We ran transition-state theory on ωB97M-V//r²SCAN+rVV10 on the reaction C3H9OSi* + H2O → C3H10OSi + OH* at a full inhibitor layer of (dimethylamino)trimethylsilane (bound by SiMe3(NMe2) + H* → SiC3H9* + C2H7N; 2.7 per nm²) on amorphous MoO₃ with an OH density of 4.1 nm⁻², as a model of native Mo oxide (supercell area 1.46 nm², p_gas = 10 Pa) (remark: r2SCAN+rVV10 missed its lab check on layers' densities and losses; a higher saddle may lie on the way; one patch of a glass that a learned potential made; the loss may only thin the layer) and found that its log10 of the net turnover frequency in s⁻¹ at 150 °C, neglecting competing reactions is -2.0, its log10 of the net turnover frequency in s⁻¹ at 250 °C, neglecting competing reactions is -1.4, its log10 of the net turnover frequency in s⁻¹ at 350 °C, neglecting competing reactions is -1.0 and its log10 of the net turnover frequency in s⁻¹ at 450 °C, neglecting competing reactions is -0.8.
We ran PBE0-D3(BJ)/SMD//B3LYP-D4 on the aqueous oxidation of the Si-H bond of Si(SiH3)(CH3)(OH)-H (a cluster model of silicon with carbon) by H2O2 (explicit solvation by 3 further H2O, 1 mol/L etchant, a pathway other than the lowest identified, oxidation proceeding in one step) (remark: this method missed its lab check) and found that its maximum Gibbs energy rise from the reactants or any minimum to a later transition state at 25 °C is 126.3 kJ mol⁻¹.